| Crystal | Space group | System | Functional | Remark | Result |
|---|---|---|---|---|---|
| GeZrO$_4$ | Cmmm, No. 65 | - | DFT-LDA | - | transverse sound velocity v$_t$ of the polycrystalline aggregate 4.402 km s⁻¹; Debye temperature from elastic constants 658.2 K |
| BaPbSn2O6 | Pmm2 | -1% biaxial strain in the (100) plane | SevenNet-0 (machine-learned potential) | - | volume per atom 14.3 A^3/atom |
| Y$_2$Se$_2$HI | Pmm2, No. 25 | - | DFT (PBE) | doubtful: the gap is so narrow that the bands may be inverted | conduction-band effective mass 0.34 mₑ |
| TiZr$_2$N$_3$ | P-3m1, No. 164 | - | DFT (PBE) | - | calculated density 6.674 g/cm3; ⟨d$_{NN}$⟩ 2.228 Å; unit-cell parameter a 3.178 Å; length of lattice vector c 7.745 Å; mean bond length between the Ti site and its 6 nearest neighbours 2.183 Å |
| HgCl$_2$ | - | two-dimensional crystal | HSE06@PBE | - | valence band maximum below the vacuum level 8.64 eV |
| Al$_2$NP | P-6m2, No. 187 | - | MACE-MPA-0 (machine-learned potential) | doubtful: it includes the strain energy of another functional's geometry | ΔH$_f$ -0.10 eV per atom |
| SnSiO$_4$ | P-42$_1$m, No. 113 | -0.75% equibiaxial strain in (001) | DFT (PBE) | - | volume per atom 10.1 A^3/atom |
| Ti$_5$VO$_{10}$ | Amm2, No. 38 | +3% equibiaxial strain in (001) | DFT (PBEsol) | - | density of states N(E) averaged over approximately E$_F$ ± 0.4 eV 0.634 states/eV per atom; spin polarization near E$_F$ 35.56 %; largest single-site spin moment (m$_{max}$) 1.575 μ_B; energy difference ΔE with respect to the unstrained lattice 12.38 meV per atom; average in-plane stress (σ$_{xx}$ + σ$_{yy}$)/2 (tensile > 0) 6.242 GPa |